Computed values

Ho2Pd3Al9 (Cmcm) | r2SCAN | formation energy -0.72 eV per atom
B20 RuGe (P213) | HSE06 | formation energy -0.46 eV per atom
spinel Y2CdS4 (Fd-3m) | r2SCAN | formation energy -1.95 eV per atom
Cu2ZnSnTeSe3 (Cm) | r2SCAN | formation energy -0.41 eV per atom
Bi4GeSe7 (P-3m1) | HSE06+D3 | formation energy -0.38 eV per atom
Ho2Be2SiO7 (P-421m) | r2SCAN | formation energy -3.48 eV per atom
K3Ta(O2)4 (I-42m) | r2SCAN | formation energy -1.57 eV per atom
Ba2ZnGa (P21/m) | r2SCAN | formation energy -0.34 eV per atom
Gd2US5 (Pnma) | r2SCAN | formation energy -2.16 eV per atom
double perovskite Ba2MgWO6 (Fm-3m) | r2SCAN | formation energy -3.01 eV per atom
Cs3Zn2F7 (I4/mmm) | r2SCAN | formation energy -2.80 eV per atom
Tl2Ag2GeTe4 (Ibam) | r2SCAN | formation energy -0.20 eV per atom
Ca2BNF12 (R-3m), nonmagnetic calculation | r2SCAN0 | formation energy -2.00 eV per atom
Sc4GeTe3 (Cmmm) | r2SCAN+rVV10 | formation energy -1.29 eV per atom
Sr3CaRu2O9 (P21/c) | r2SCAN | formation energy -2.36 eV per atom
Sr3PbNiO6 (R-3c) | r2SCAN | formation energy -2.21 eV per atom